crystal, space group, case, method, density of states within about 0.4 eV of the Fermi level [states/eV per atom]
Li8Rh4AlGa3, P-43m, "cadmium substituting for gallium, 1/6 substitution", DFT (PBEsol), 0.330